orthorhombic TaLiO₃ (space group Pnma), O 1s core electrons, reference: IrO2, in space group 136 by r²SCAN => VBM-referenced binding energy (BE) 528.26 eV, core-level shift -1.74 eV, core-level shift in the initial-state approximation -3.31 eV, final-state part of the XPS binding energy shift 1.58 eV
keatite (SiO₂), Si 2p3/2 core electrons by HSE06 => VBM-referenced binding energy (BE) 98.93 eV
cubic ordered Ga₀.₂₅Al₀.₇₅As (space group P4̄3m), As 3d5/2 core electrons by HSE06 => VBM-referenced binding energy (BE) 39.64 eV
cubic ordered GaSb₀.₂₅As₀.₇₅ (space group P4̄3m), Sb 3d core electrons, reference: antimony, in space group 166 by r²SCAN => VBM-referenced binding energy (BE) 527.48 eV, core-level shift -0.72 eV, core-level shift in the initial-state approximation -1.17 eV, final-state part of the XPS binding energy shift 0.45 eV
rhombohedral YOF (space group R-3m), Y 3d core level, reference: yttrium, in space group 194 by r²SCAN => VBM-referenced binding energy (BE) 155.12 eV, core-level shift -0.68 eV, core-level shift in the initial-state approximation -3.33 eV, final-state part of the XPS binding energy shift 2.65 eV
CaMg2As2 (space group P-3m1), Ca 2p core level, reference: calcium, in space group 225 by r²SCAN => VBM-referenced binding energy (BE) 345.93 eV, core-level shift -0.27 eV, core-level shift in the initial-state approximation -1.50 eV, final-state part of the XPS binding energy shift 1.23 eV
monoclinic WAlO₄ (space group C2/m), O 1s core electrons by HSE06 => VBM-referenced binding energy (BE) 528.48 eV
hexagonal Ta₇BiO₁₉ (space group P6̄c2), O 1s core electrons by HSE06 => VBM-referenced binding energy (BE) 526.76 eV
tetragonal Zr₃GeO₈ (space group I4̄2m), Zr 3d5/2 core electrons by HSE06 => VBM-referenced binding energy (BE) 178.13 eV
β-Ge3N4 (space group P63/m), Ge 3d core level, reference: germanium, in space group 227 by r²SCAN => VBM-referenced binding energy (BE) 29.41 eV, core-level shift 0.05 eV, core-level shift in the initial-state approximation -0.73 eV, final-state part of the XPS binding energy shift 0.78 eV
monoclinic GaAlO3 (space group C2/m), Al 2p core level, reference: aluminium, in space group 225 by r²SCAN => VBM-referenced binding energy (BE) 72.33 eV, core-level shift -0.37 eV, core-level shift in the initial-state approximation -2.77 eV, final-state part of the XPS binding energy shift 2.39 eV
monoclinic ScY₇O₁₂ (space group C2/c), Y 3d5/2 core electrons by HSE06 => VBM-referenced binding energy (BE) 152.79 eV
orthorhombic ZnGeN₂ (space group Pna2₁), Ge 3d5/2 core electrons by HSE06 => VBM-referenced binding energy (BE) 28.65 eV
monoclinic MoGd₂O₆, O 1s core electrons, reference: IrO2, in space group 136 by r²SCAN => VBM-referenced binding energy (BE) 528.42 eV, core-level shift -1.58 eV, core-level shift in the initial-state approximation -2.80 eV, final-state part of the XPS binding energy shift 1.23 eV
orthorhombic Ca₃SiO (space group Imma), O 1s core electrons, reference: IrO2, in space group 136 by r²SCAN => VBM-referenced binding energy (BE) 530.52 eV, core-level shift 0.52 eV, core-level shift in the initial-state approximation -0.55 eV, final-state part of the XPS binding energy shift 1.07 eV
tetragonal spinel Cu₂GeO₄, Cu 2p3/2 core electrons by HSE06 => VBM-referenced binding energy (BE) 929.22 eV
hexagonal La2O3 (space group P-3m1), O 1s core level by HSE06 => VBM-referenced binding energy (BE) 525.81 eV
triclinic Hf₃CeO₈ (space group P1), O 1s core electrons by HSE06 => VBM-referenced binding energy (BE) 526.39 eV
orthorhombic InSbS₃ (space group Pnma), Sb 3d5/2 core electrons by HSE06 => VBM-referenced binding energy (BE) 525.71 eV
beta-Ca₂SiO₄ (space group P2₁/c), Si 2p3/2 core electrons by HSE06 => VBM-referenced binding energy (BE) 98.09 eV
orthorhombic RuMnBa₄O₈ (space group Cmmm), Ba 3d5/2 core electrons by HSE06 => VBM-referenced binding energy (BE) 774.06 eV
stannite-type SnCdCu₂Te₄, Te 3d core electrons, reference: NiTe2, in space group 164 by r²SCAN => VBM-referenced binding energy (BE) 572.86 eV, core-level shift 0.24 eV, core-level shift in the initial-state approximation -0.45 eV, final-state part of the XPS binding energy shift 0.69 eV
orthorhombic AgTlTeO₃ (space group Iba2), Tl 4f core electrons, reference: thallium, in space group 194 by r²SCAN => VBM-referenced binding energy (BE) 116.99 eV, core-level shift -0.81 eV, core-level shift in the initial-state approximation -2.11 eV, final-state part of the XPS binding energy shift 1.30 eV
hexagonal Dy₂O₃, O 1s core electrons, reference: IrO2, in space group 136 by r²SCAN => VBM-referenced binding energy (BE) 527.71 eV, core-level shift -2.29 eV, core-level shift in the initial-state approximation -3.88 eV, final-state part of the XPS binding energy shift 1.59 eV
orthorhombic perovskite ZrSrO₃ (space group Pnma), Zr 3d5/2 core electrons by HSE06 => VBM-referenced binding energy (BE) 177.42 eV
tetragonal FeSr₂O₃Br (space group P4/nmm), O 1s core electrons by r²SCAN+U => VBM-referenced binding energy (BE) 528.04 eV
orthorhombic PbICl (space group Pnma), Cl 2p core electrons, reference: BiOCl, in space group 129 by r²SCAN => VBM-referenced binding energy (BE) 196.09 eV, core-level shift 0.59 eV, core-level shift in the initial-state approximation 0.78 eV, final-state part of the XPS binding energy shift -0.19 eV
monoclinic V₂Nb₂SrO₁₁ (space group Cm), V 2p core electrons, reference: vanadium, in space group 229 by r²SCAN => VBM-referenced binding energy (BE) 514.26 eV, core-level shift 2.16 eV, core-level shift in the initial-state approximation 0.17 eV, final-state part of the XPS binding energy shift 1.99 eV
monoclinic Bi₂Ba₂O₅ (space group P2₁/c), Bi 4f core electrons, reference: bismuth, in space group 166 by r²SCAN => VBM-referenced binding energy (BE) 157.17 eV, core-level shift 0.17 eV, core-level shift in the initial-state approximation -1.04 eV, final-state part of the XPS binding energy shift 1.21 eV
Al₂MgO₄ spinel (space group Fd3̄m), O 1s core electrons, reference: IrO2, in space group 136 by r²SCAN => VBM-referenced binding energy (BE) 528.36 eV, core-level shift -1.64 eV, core-level shift in the initial-state approximation -4.42 eV, final-state part of the XPS binding energy shift 2.78 eV
cubic AlP, Al 2p core electrons, reference: aluminium, in space group 225 by r²SCAN => VBM-referenced binding energy (BE) 72.36 eV, core-level shift -0.34 eV, core-level shift in the initial-state approximation -1.17 eV, final-state part of the XPS binding energy shift 0.82 eV
monoclinic Ag₂CO₃, Ag 3d core electrons, reference: silver, in space group 225 by r²SCAN => VBM-referenced binding energy (BE) 367.73 eV, core-level shift -0.57 eV, core-level shift in the initial-state approximation -1.87 eV, final-state part of the XPS binding energy shift 1.30 eV